First-principles data

Calculations on Ni₂Cu₂AlIn₂ (Amm2) with r²SCAN+rVV10 yield a D(E) averaged from about 0.4 eV below to about 0.4 eV above EF of 0.371 states/eV per atom.
With HSE, we obtain for LiRaFeF₆(112̄0) surface (P312) (10.6 Å thin film) a calculated energy band gap of 5.0 eV.
With HSE, we obtain for Ru₃CuAl₂(101̄0) surface (P3̄m1) (3.6 Å thin film) a calculated energy band gap of 0.0 eV.
Calculations on zinc metasilicate (ZnSiO₃) (Ibam) with HSE (remark: doubtful: a label or description may not fit the structure that was computed) yield a calculated largest energy gap near the Fermi level of 5.376 eV and a calculated E_gap (HOMO-LUMO) of 5.376 eV.
With HISS, we obtain for MoPt₂Cu(110) surface (P4/mmm) (5.8 Å thin film) (remark: doubtful) a work function of 5.0 eV.
Calculations on substitutional Zn on the Ga site (ZnGa) (site 1 of 3) in Ba₂Pd₃Ga₄Sn (C222) (1/12 substitution) with HSE (remark: doubtful: a reported test of magnetic order or of stability may not show what is said of it) yield a D(E) averaged from about 0.4 eV below to about 0.4 eV above EF of 0.420 states/eV per atom.
Calculations on CaNbO₃(112̄0) surface (R3c) (11.1 Å thin film) with r²SCAN+D3(BJ)-ATM yield a work function of 3.1 eV.
Calculations on Sb substituting for Mo in MoVSe2Te2 (P3m1) (1 in 4) with HSEsol yield a net magnetic moment of the simulation cell (spin only) of 6.999 μ_B and a largest on-site spin moment of 1.382 μ_B.
With PET-OMat-S (machine-learned potential), we obtain for substitutional Pd on the Co site (PdCo) in Ti₃IrCo₂ (P4/mmm) (1/8 substitution) an energy of substitution of 0.1 eV.
Calculations on MgZn₂Al₂(100) surface (I4/mmm) (11.6 Å thin film) with optB86b-vdW (remark: doubtful) yield a D(E) averaged from about 0.2 eV below to about 0.2 eV above EF of 0.415 states/eV per atom.
With rVV10, we obtain for a freestanding sheet of BiTeSe₄ (P1̄) (2 layers thick) (remark: doubtful: the cells may differ in a second way, such as a distortion that only some of them made, so their differences needn't come from the stated change) a D(E) averaged from about 0.2 eV below to about 0.2 eV above EF of 0.529 states/eV per atom.
Calculations on a neutral Hg interstitial (Hgᵢ) in Fr₂HgF₆ (Fm3̄m) (36-atom simulation cell) with r²SCAN+SOC (remark: doubtful: the average over energy may be far from the value at the Fermi level itself, and can even change the other way) yield a D(E) averaged from about 0.4 eV below to about 0.4 eV above EF of 0.481 states/eV per atom.